Calculated properties

Formula & Space group & Case & Theory & Result \\
\hline
cubic RhAl & Pm-3m & vacancy-assisted cadmium migration, substitutional on the Rh site, paired with V_Rh & r²SCAN & Bader charge of Cd (in the lowest state) -0.50 e; magnetic moment of Cd (in the lowest state) 0 μB; relaxation volume (in the lowest state) 3.7 Å³; shortest Cd-Al distance (in the lowest state) 2.68 Å; shortest Cd-Rh distance (in the lowest state) 2.94 Å \\
cubic ZrC & Fm-3m & cadmium on the carbon site & r²SCAN & Bader charge of Cd -0.52 e; magnetic moment of Cd 0 μB; relaxation volume 17.5 Å³; shortest Cd-Zr distance 2.62 Å; shortest Cd-C distance 3.33 Å \\
hexagonal Ti$_3$SiC$_2$ & P6$_3$/mmc & vacancy-assisted cadmium migration, substitutional on the Si site, paired with V_Si & r²SCAN & Bader charge of Cd (in the lowest state) -0.70 e; magnetic moment of Cd (in the lowest state) 0 μB; relaxation volume (in the lowest state) 8.0 Å³; shortest Cd-Ti distance (in the lowest state) 2.77 Å; shortest Cd-Si distance (in the lowest state) 3.00 Å \\
Mo3Al & Pm-3n & Cd migration by the vacancy mechanism, on Mo's site, paired with a vacancy of Mo & r²SCAN & Bader charge of Cd (at the transition state) -0.49 e; magnetic moment of Cd (at the transition state) 0 μB; relaxation volume (at the transition state) 4.3 Å³; shortest Cd-Mo distance (at the transition state) 2.65 Å; shortest Cd-Al distance (at the transition state) 2.69 Å \\